1. cubic perovskite LaAlO3: HSE06 energy of formation -3.50 eV per atom [observed: La2Al2O6 (R-3c): formation enthalpy -3588 kJ/mol (298 K)]
2. BaPdAgBi2 (space group P4/nmm): vdW-DF-cx (remark: doubtful: it includes the strain energy of another functional's geometry) energy of formation -0.56 eV per atom
3. CrCu3 (space group Pm-3m): PBEsol (remark: not the ground state) lattice constant a 3.652 Å, density 8.274 g/cm³, mean distance to the nearest neighbour 2.582 Å, mean distance from Cr to its 12 nearest neighbours 2.582 Å
4. CrCoGe (space group P6_3/mmc): LAK density of states within about 0.4 eV of the Fermi level 0.515 states/eV per atom, spin polarisation near the Fermi level 22.66 %, largest spin moment on one atom 2.728 μB
5. Hf2TaNbSi2 (space group Pma2), 1 + 1 superlattice: PBEsol calculated band gap 0.00 eV
6. SiSSe (space group C2/m): SCAN+rVV10 (remark: doubtful: it includes the strain energy of another functional's geometry) energy of formation -0.64 eV per atom
7. YGe2 (space group P6/mmm): HSE06 energy of formation -0.52 eV per atom
8. YCu3AsP (space group P3m1), 1 + 1 superlattice: PBEsol energy of formation -0.56 eV per atom